formula  system  method  remark  enthalpy change from reactants to products at 298 K [kJ/mol]
the gas-phase abstraction Rh(Me-amd)(CO)2 + Cl → Rh(CH3NC(CH3)NCH2)(CO)2 + HCl  Me-amd: N,N'-dimethylacetamidinate  r²SCAN-D4//ωB97X-D3(BJ)  the same calculation in ωB97M-V missed its lab check on transition metals' reaction enthalpies  -89.1